{"compound": "Fr₆Te₂S", "space_group": "P6̄2m, #189", "method": "r2SCAN+rVV10", "heat of formation [eV/atom]": -1.18}